Calculations on VCoAg2F7 (space group Imma) with PBE+U yield a largest spin moment on one atom of 2.790 μB.

Calculations on AgGeVO5 (space group C2/c) with DFT-r2SCAN yield a largest spin moment on one atom of 0.000 μB.

With PBE+U, we obtain for Bi2PrO4I (space group P4/mmm) a largest spin moment on one atom of 1.907 μB.

With DFT-r2SCAN, we obtain for Mn4SiO7 (space group P63) a largest spin moment on one atom of 4.500 μB.